compound & case & theory & remark & specific resistance of the spin-up channel [fΩ m²] & spin-down channel area-specific resistance [fΩ m²] \\
\hline
Mn substituting for Ti at the (101) twin boundary in C54 TiSi2 & 2.49 solute atoms per nm², with a the shortest axis and c the longest & r²SCAN + Landauer transport & this method missed its lab check on pure metals' clean boundaries; what a magnetic solute adds depends strongly on the functional; the functionals differ on the solute's moment; may not be converged & 6.89 & 2.88 \\
Co solute at the Σ9 (221)[11̄0] STGB in fcc Ir & taking the place of iridium atoms, 2.25 solute atoms per square nanometre & LDA + Landauer transport & the same calculation in r2SCAN missed its lab check on pure metals' clean boundaries; the functionals differ widely on the added resistance; what a magnetic solute adds depends strongly on the functional; may not be converged & 1.40 & 1.25 \\
Co occupying Al sites at a symmetric tilt boundary in CsCl-type NiAl (Σ = 5, boundary plane (210), tilt axis [001]) & 5.45 solutes per nm² of boundary & r²SCAN + Landauer transport & this method missed its lab check on pure metals' clean boundaries; what a magnetic solute adds depends strongly on the functional; may not be converged & 1.97 & 3.03 \\
Ni at the grain boundary of a Σ5 (001) twist bicrystal of fcc Rh & taking the place of rhodium atoms, 1.38 solute atoms per square nanometre & r²SCAN + Landauer transport & this method missed its lab check on pure metals' clean boundaries; what a magnetic solute adds depends strongly on the functional; the functionals differ on the solute's moment; may not be converged & 0.871 & 0.825 \\